{"formula": "CdCl6", "sg": "P-1, no. 2", "xc": "r²SCAN+rVV10 shifted to the HSE06 gap", "long-wavelength limit of the optical refractive index n_∞": 1.93, "ε_inf": 3.73, "refractive index at a wavelength of 589 nm": 2.00, "static electronic birefringence": 0.673, "birefringence (λ = 589 nm)": 0.793, "direct absorption edge (α = 1 μm⁻¹) [eV]": 3.83}
{"formula": "NaFe(SeO4)2", "sg": "C2/m, no. 12", "xc": "r²SCAN+U shifted to the HSE06 gap", "long-wavelength limit of the optical refractive index n_∞": 1.80, "ε_inf": 3.25, "refractive index at a wavelength of 589 nm": 1.85, "static electronic birefringence": 0.015, "birefringence (λ = 589 nm)": 0.009, "Abbe number": 24}
{"formula": "Eu2ThH8", "sg": "Immm", "xc": "r²SCAN shifted to the HSE06 gap", "long-wavelength limit of the optical refractive index n_∞": 2.97, "ε_inf": 8.81, "refractive index at a wavelength of 589 nm": 2.00, "static electronic birefringence": 0.327, "birefringence (λ = 589 nm)": 0.478, "direct absorption edge (α = 1 μm⁻¹) [eV]": 1.25}
{"formula": "PbO2", "sg": "C2/m, no. 12", "xc": "r²SCAN shifted to the HSE06 gap", "long-wavelength limit of the optical refractive index n_∞": 2.45, "ε_inf": 6.01, "refractive index at a wavelength of 589 nm": 2.54, "static electronic birefringence": 0.057, "birefringence (λ = 589 nm)": 0.359, "direct absorption edge (α = 1 μm⁻¹) [eV]": 1.14, "measured": "PbO2 (plattnerite, P42/mnm): refractive index = 2.229 (at 589 nm, single value), size of the birefringence = 0.005 (at 589 nm); PbO2 (rutile type, P42/mnm): electronic permittivity = 6.76 (from n squared)"}